ZnCuSb2 in Amm2 by r2SCAN meta-GGA → electron-phonon coupling constant λ 0.519, electrons' mean free path at 300 K 7.845 nm
Pd9Al2Cd in P-3m1 by SevenNet-0 (machine-learned potential) → formation energy -0.50 eV/atom
trigonal ordered Ga₀.₅Al₀.₅Sb in No. 156, -1% uniaxial deformation along [0001] by M08-HX → calculated band gap 3.10 eV
tetragonal Ga₂SiTe in No. 122 by mTASK → mean electron effective mass 0.18 m_e
monoclinic ordered In₀.₂₅Ga₀.₅Al₀.₂₅Sb₀.₅As₀.₅ in No. 8, -3% uniaxial deformation along [001] by DFT-LDA → lowest optical phonon at the zone centre (negative if imaginary) 45.47 cm⁻¹
CaZrHf2O7 in C2, +2% biaxial strain in the (001) plane, other dimensions held by HSE06 hybrid DFT → mean distance to the nearest neighbour 2.018 Å, shortest distance from O to its first shell of neighbours 1.962 Å, longest distance from O to its first shell of neighbours 2.395 Å
tetragonal AlBaGaSe₄ in No. 125, -0.75% equibiaxial strain in (001) by MACE-MPA-0 (machine-learned potential) (remark: without LO-TO splitting) → highest zone-center phonon frequency 369 cm-1
trigonal GaIn₅Sb₆ in No. 157 by r2SCAN meta-GGA (remark: doubtful: the gap is so narrow that the bands may be crossed or inverted) → calculated band gap 0.03 eV
Zn2AlGa3O8 in R-3m by GW (G₀W₀@r2SCAN) → calculated band gap 5.23 eV
orthorhombic AgBTi in No. 63, -1.2% equibiaxial strain in (100) by BLYP → density of states within about 0.2 eV of the Fermi level 0.408 states/eV per atom
monoclinic Cl₆SrZn₂ in No. 12 by r2SCAN meta-GGA → volume 28.4 Å³/atom
tetragonal BaSr₂Zn in No. 139 by DFT (PBEsol) → lowest optical phonon at the zone centre (negative if imaginary) 49.86 cm⁻¹